clean ruthenium (0001) surface, reaction Hf(NMe2)4 → C8H23HfN4* + H* (by C-H scission; Hf(NMe2)4 = tetrakis(dimethylamido)hafnium) at a full inhibitor layer of ethanethiol (bound by EtSH → C2H5S* + ½ H2; 6.3 per nm²), A = 1.57 nm² per cell by r²SCAN+rVV10 -> reacting C–H bond distance at the saddle point 1.75 angstrom, reacting H–Ru bond distance at the saddle point 1.84 angstrom, reacting C–Ru bond distance at the saddle point 3.56 angstrom
bare W(110), reaction Mo(NMe2)4 → C8H23MoN4* + H* (by C-H scission; Mo(NMe2)4 = tetrakis(dimethylamido)molybdenum) at a full inhibitor layer of aniline (bound by aniline → C6H6N* + ½ H2; 2.0 per nm²), 1.48 nm² cell by r²SCAN+rVV10 (remark: an unconfirmed saddle) -> reacting C–H bond distance at the saddle point 1.47 angstrom, reacting H–W bond distance at the saddle point 1.83 angstrom, reacting C–W bond distance at the saddle point 2.51 angstrom